Calculations on cubic In7AlSb8(331) surface (F-43m, cubic) with r2SCAN+rVV10 (remark: may be polar) yield an E_surf of 0.69 J/m2.

With r²SCAN, we obtain for monoclinic Th4B2C4O(111) surface (C2/m, monoclinic) an E_surf of 1.31 J/m2.

Calculations on tetragonal SrAg2Sn2(104) surface (I4/mmm, tetragonal) with r2SCAN+rVV10 yield an E_surf of 0.87 J/m2.

With r²SCAN, we obtain for tetragonal Y4HfN5(310) surface (I4/m, tetragonal) an E_surf of 1.24 J/m2.

Calculations on trigonal PbAs2O6(10-12) surface (P-31m, trigonal) with r²SCAN yield an E_surf of 0.58 J/m2.

Calculations on triclinic Bi4Ta2O11(001) surface (P-1, triclinic) with r²SCAN yield an E_surf of 0.53 J/m2.

With r²SCAN, we obtain for tetragonal Ti5Si4(201) surface (P4_12_12, tetragonal) an E_surf of 2.16 J/m2.

Calculations on cubic K4Si23(211) surface (Pm-3n, cubic) with r²SCAN yield an E_surf of 0.71 J/m2.

With r²SCAN, we obtain for the (11-1) surface of Zn3Al2Te6 (C2) an E_surf of 0.40 J/m2.

Calculations on monoclinic FeCoSn2(010) surface (P2/m, monoclinic) with PBEsol yield an E_surf of 1.18 J/m2.

With r2SCAN+rVV10, we obtain for orthorhombic Ba3Sc(CO3)F7(201) surface (Cmcm, orthorhombic) an E_surf of 0.65 J/m2.

With r²SCAN, we obtain for monoclinic KVO2(SeO4)·H2O(100) surface (P2_1/c, monoclinic) an E_surf of 0.27 J/m2.